DFT results

compound	symmetry	case	method	remark	result
KLaNb2O6	I-42m	-	DFT (PBEsol)	-	formation enthalpy -2.83 eV/atom
B11 TiAg	P4/nmm	-	HISS	-	density of states within about 0.4 eV of the Fermi energy 0.281 states/eV per atom
Fe2Ir5Ni2	C2/m	-	HISS	not the ground state	density of states within about 0.2 eV of the Fermi energy 0.422 states/eV per atom; spin polarisation of the electronic states near the Fermi level -12.78 %; maximum atom-resolved spin moment 3.556 μB
BaLaO₂I	I4mm	-	r2SCAN meta-GGA	-	mean atomic volume 26.0 A^3/atom
Ti₈AlS₉	Cc	dopant pair: middle	DFT (PBEsol)	-	density of states within about 0.4 eV of the Fermi energy 0.399 states/eV per atom
AgCu₉	Pmmm	-	EAM (force field)	-	bulk elastic modulus 137 GPa
In₄Si	P1̄	-	r2SCAN meta-GGA	-	mean atomic volume 25.2 A^3/atom
Np₂Se₅	P4₂/nmc	-	HISS	-	maximum atom-resolved spin moment 2.996 μB
ScCu₂InO₄	C2/m	Sr(Sc) center, 1 of 4 replaced	r2SCAN meta-GGA	-	cell length a 11.64 Å; cell length b 3.333 Å; lattice constant c 11.50 Å; ⟨dNN⟩ (dopant site, 6-fold coordination) 2.425 Å; relative change in mean atomic volume 4.099 %
RhFeNi₂O₆	R3	-	DFT (PBEsol)	-	maximum atom-resolved spin moment 1.353 μB
Sc₄InAlN₆	P3m1	Sn(In) center, 1 of 4 replaced	r2SCAN meta-GGA	-	cell length a 3.156 Å; lattice constant c 15.36 Å; ⟨dNN⟩ (dopant site, 6-fold coordination) 2.219 Å; relative change in mean atomic volume -0.279 %
(010)-oriented Fe₃Al₂ surface	Fdd2	9.2 Å thick layer	HISS	-	density of states within about 0.2 eV of the Fermi energy 0.246 states/eV per atom; spin polarisation of the electronic states near the Fermi level 4.61 %; maximum atom-resolved spin moment 2.997 μB
NaAgF2	C2/m	(100) surface, 5.4 Å film	HSE06 hybrid DFT	-	electron affinity 2.94 eV
(010)-oriented Mg₅Rh₆Bi surface	Cmmm	19.8 Å thick layer	DFT (PBEsol)	-	calculated energy gap 0.00 eV
(101̄0)-oriented Zr₃Co₂PdAl₃ surface	P6̄2m	12.0 Å thick layer	r2SCAN+rVV10	-	surface energy γ 2.51 J m-2
Ba₄CrCuF₁₂	C2/m	-	r2SCAN meta-GGA	doubtful	me* 4.01 m_e